DFT results

Pt3Si (space group Pnma), (001) surface, 5.5 Å film
functional: r2SCAN
vacuum work function: 5.2 eV

MgTl2SiSe4 (space group No. 121), (100) surface, 7.9 Å film
functional: TASK
ionization energy: 6.2 eV

ordered InTe0.5Se0.5 (space group No. 187), Ga_In (next to 1 In and 3 Te), 1 in 16
functional: r²SCAN+D3(BJ)
cell parameter a: 4.159 angstrom
lattice constant c: 17.26 angstrom
mean distance between the dopant and its 4 nearest neighbours: 2.654 angstrom
relative variation of the volume per atom: -1.024 %

VMo (space group P4/nmm)
functional: HSE06
remark: doubtful: it includes the strain energy of another functional's geometry
enthalpy of formation: -0.1 eV atom⁻¹

BaAuAl2Ge (space group I4mm), neutral Ge vacancy, 25-atom cell
functional: HSE06
near-Fermi-level density of states (DOS, window half-width ≈ 0.4 eV): 0.351 states/eV per atom

samarium mononitride (space group No. 225)
functional: PBEsol
K0: 140 GPa

Sc3Se (space group I-4), (110) surface, 7.8 Å film
functional: LDA (VWN)
remark: doubtful: it includes the strain energy of another functional's geometry
γ_surf: 1.2 J/m2

Cu2CdGeS3Te (space group No. 8), As_S (site 1 of 2), 1 in 12
functional: r²SCAN+D3(BJ)+SOC
remark: doubtful: it includes the strain energy of another functional's geometry
substitution energy: 1.5 eV

FeCoNiAl (space group No. 216), neutral Ni_Al, 32-atom cell
functional: r2SCAN
near-Fermi-level density of states (DOS, window half-width ≈ 0.4 eV): 0.534 states/eV per atom
spin polarization ratio near the Fermi energy: -42.89 %
maximum site-projected spin moment: 3.158 Bohr magnetons

Y5PdCu4 (space group No. 123), (110) surface, 9.7 Å film
functional: r2SCAN
vacuum work function: 3.2 eV

BaAgSbSe3 (space group No. 11), (010) surface, 12.7 Å film
functional: r2SCAN
ionization energy: 4.7 eV

Cd4OS3 (space group Pmn21)
functional: B1WC
calculated electronic band gap: 1.6 eV